First-principles data

When the gas-phase ligand exchange WH2Cp2 + AlI3 → WHCp2I + AlHI2 is calculated with ωB97M-V//ωB97X-D3(BJ), the Eckart κ(T) for the highest transition state at T = 100 °C is 1, the Eckart κ(T) for the highest transition state at T = 200 °C is 1, the Eckart κ(T) for the highest transition state at T = 300 °C is 1 and the Eckart κ(T) for the highest transition state at T = 400 °C is 1.
We ran PBE0-D3(BJ)/SMD//B3LYP-D4 on water attack on cluster-modeled AlP (Al(OH)₂(H₂O)-PH₂) with Al-P bond rupture in aqueous solution (3 further explicit waters, in pure water, an alternative to the lowest path found, hydrolysis) (remark: this method missed its lab check; the metal has fewer neighbors than in many solids, so may react far more easily than its film; the metal may hold too few waters; ωB97M-V's barriers on metals are below measured ones) and found that its effective activation Gibbs energy at 25 °C (maximum rise above the lowest preceding minimum, reactants included) is 39.0 kJ/mol.